DFT (PBEsol) run on La3IrPt [#12], Cu-for-Pt substitution (Cu_Pt), 1/6 substitution finished: density of states within about 0.4 eV of the Fermi level = 0.793 states/eV per atom
r2SCAN meta-GGA run on Ba8ZnGa2 [#2], neutral Ga self-interstitial (Ga_i), 33-site supercell finished: density of states within about 0.4 eV of the Fermi level = 0.941 states/eV per atom